Simulation summary

We ran PET-MAD-S 1.6 (machine-learned potential) on Au2BaP4 [Fddd] (ε_biax = -1% in the (010) plane) and found that its lowest zone-center optical phonon frequency (negative if imaginary) is 18.39 cm^-1.

We ran r2SCAN on Zn2Hg2BeSe5 [I-4m2] (+2.4% [100] uniaxial strain, lateral dimensions fixed) and found that its lowest zone-center optical phonon frequency (negative if imaginary) is 22.78 cm^-1.